DFT results

CsGaHP3O10 (P2/c) | DFT-r2SCAN | distance between the nearest hydrogen and oxygen atoms: 1.19 Å | distance between the nearest phosphorus and oxygen atoms: 1.50 Å | distance between the nearest gallium and oxygen atoms: 1.94 Å | distance between the nearest cesium and oxygen atoms: 3.10 Å
triclinic Tl₂CuI₂F₂ (P1̄) | r²SCAN+rVV10 | effective mass of holes in the [110] direction: 0.41 m₀ | hole band mass in a direction inclined at 23° to [100]: 1.6 m₀ | m* of holes at 8° from the normal to (001): 5.9 m₀
YbPd5Ga2 (I4/mmm) | DFT-r2SCAN | magnitude of the Yb spin magnetic moment with spin-orbit coupling: 0.39 μB
Sc2Mg2Ni (I4/mmm) | DFT-r2SCAN | (Vxx − Vyy)/Vzz at the Ni site: 0.00 | Ni NQCC (absolute value): 2.15 MHz | highest pure quadrupole resonance frequency of nickel: 1.07 MHz